Simulation summary

At the HSE06 hybrid DFT level, As replacing N in In4NP3 in Amm2 (1 of 4 replaced) shows a calculated HOMO-LUMO energy gap ΔE_HL of 0.085 eV.
According to r2SCAN meta-GGA, a (11-20) surface slab of SnTi2N (~8 Å thick, indexed on the ordered crystal's axes, outermost Sn replaced by Pb) has a work function of 3.58 eV.
At the HSE06 hybrid DFT level, the (100) surface of BaMgS2 in Pnma (10.7 Å film) shows an ionisation energy of 5.75 eV.
At the MACE-MPA-0 (machine-learned potential) level, AgLaCs2I6 in P-3m1 shows a stiffness matrix element C11 of 17.27 GPa, a stiffness matrix element C12 of 8.12 GPa, a stiffness matrix element C13 of 4.86 GPa, a stiffness matrix element C33 of 21.99 GPa and a stiffness matrix element C44 of -0.72 GPa.
According to vdW-DF3-opt2, Ag4ScY in P4/mmm has an average DOS within approximately ±0.2 eV of the Fermi level of 0.453 states/eV per atom.
According to HSE06 hybrid DFT, the (0 1 0) surface plane of HgCd4S4Se in Cm (6.2 Å slab) has a γ_surf of 0.37 J m-2.
At the HSE06 hybrid DFT level, the (001) surface of ScZr2P in Cmcm (12.5 Å film) (remark: doubtful: it includes the strain energy of another functional's geometry) shows a γ_surf of 2.16 J m-2.
At the r2SCAN meta-GGA level, Al4PbTi11O2 in P4mm (middle dopant–dopant configuration) shows an energy of the pair relative to the two isolated defects of 0.023 eV.
At the vdW-DF-cx level, CuP2BiSe6 in R-3 shows a hole effective mass (harmonic mean over directions) of 1.001 m₀.
At the r2SCAN+rVV10 level, Pt replacing Ru (site 1 of 3) in Ru3Ta2Si2 in R3m (1 of 12 replaced) shows a calculated largest eigenvalue gap in the neighborhood of the Fermi level of 0.418 eV and a calculated HOMO-LUMO energy gap ΔE_HL of 0.000 eV.
At the PBEsol+DMFT level, NiGa7Co8 in Fd-3m (far configuration) shows a maximum PM-phase persistent d-shell moment of 0.252 μ_B and a highest instantaneous on-site magnetic moment of the d electrons of 1.408 μ_B.
According to HSE06 hybrid DFT, the (1 1 0) surface plane of Ir5TiSc4 in P4/mmm (4.4 Å slab) (remark: doubtful: it includes the strain energy of another functional's geometry) has a γ_surf of 1.97 J m-2.